Calculated properties

Experimentally, CW2 (orthorhombic, Pbcn) has a band gap of 0 eV (metallic, no gap). At the HSE06 level, anti-CdI2-type CW$_{2}$ shows a calculated bandgap energy of 0.00 eV. According to PBEsol, CdIrSn$_{2}$ (No. 63) has a calculated bandgap energy of 0.00 eV. In the lab, MgGeP2 (sphalerite, F-43m) shows a band gap of 2.0 eV. At the LDA level, chalcopyrite magnesium germanium diphosphide shows a calculated bandgap energy of 1.25 eV. At the PBEsol0 level, hexagonal Cu1 La3 Se7 Sn1 (P6_3, hexagonal) (+1% (0001) biaxial strain) shows a calculated bandgap energy of 2.94 eV. At the DD-PBE0 level, SrPdAs2O6 (R3m) shows a calculated bandgap energy of 2.46 eV. At the HSE06 level, a sheet of SnMoS4 shows a calculated bandgap energy of 0.19 eV. At the HSEsol+SOC level, NbWMoS$_{6}$ (No. 156) shows a calculated bandgap energy of 0.00 eV. At the HSE06 level, Mg$_{2}$Al$_{2}$MnS$_{6}$ (No. 12) shows a calculated bandgap energy of 2.34 eV. According to PBEsol+DMFT, ScNiNO (No. 47) has a calculated bandgap energy of 1.27 eV. At the r²SCAN+D3(BJ) level, CdI2-type zirconium(IV) telluride (+1.2% shear, axes [11$\bar{2}$0] and [1$\bar{1}$00]) shows a calculated bandgap energy of 0.00 eV. According to r2SCAN, PtFe15 (Pm-3m) (+1% uniaxial strain along [001]) has a calculated bandgap energy of 0.00 eV. According to MS1, Y5Sn3N8 (R-3m) has a calculated bandgap energy of 0.00 eV. According to HISS, Ru3As (Pm-3n) has a calculated bandgap energy of 0.00 eV. At the evGW@r²SCAN level, TlRbLa2O4 (P-6m2, hexagonal) shows a calculated bandgap energy of 3.61 eV. According to mBEEF, IrCoCu2Al6 (P3m1) (+2.25% shear strain between [0001] and [1-100]) has a calculated bandgap energy of 0.00 eV. According to OFR2, Nb$_{2}$Pt$_{3}$S$_{6}$Se$_{4}$ (No. 156) has a calculated bandgap energy of 0.00 eV. According to HSE06, Ga2BPAs2 (Imm2) (+2% biaxial strain in the (001) plane) has a calculated bandgap energy of 1.00 eV. In experiments on ZnO (wurtzite, P63mc), the band gap is 3.37 eV. According to HSE06, zinc(II) oxide (No. 156) has a calculated bandgap energy of 2.41 eV. At the PBEsol level, BaCa$_{2}$MgSi$_{2}$O$_{8}$ (No. 164) shows a calculated bandgap energy of 4.78 eV. According to r2SCAN, SrAl$_{6}$Zn$_{4}$ (No. 187) has a calculated bandgap energy of 0.00 eV. According to CAM-B3LYP, Na$_{2}$BiFeO$_{4}$ (No. 10) has a calculated bandgap energy of 4.80 eV. According to HSE06, Mo$_{7}$Ni (No. 10) has a calculated bandgap energy of 0.00 eV. According to sX-LDA, C7H6N2 (P21) (at 0.5 GPa) has a calculated bandgap energy of 3.88 eV. At the PBEsol level, La$_{4}$PdPtAl$_{2}$ (No. 25) shows a calculated bandgap energy of 0.00 eV.